First-principles data

According to r2SCAN+rVV10, monoclinic Hf0.5Zr0.5O2, space group P21/c, doped with magnesium (3.12% of cation sites) and containing 1.56% compensating oxygen vacancies (coherent with the (111) plane of the polar phase at +3% biaxial strain, in its own most stable orientation, one SQS supercell (Zr16Hf15MgO63)) has a mean Bader charge of Mg of 1.77 e, a mean Bader charge of Hf of 2.72 e, a mean Bader charge of Zr of 2.68 e and a mean Bader charge of O of -1.36 e.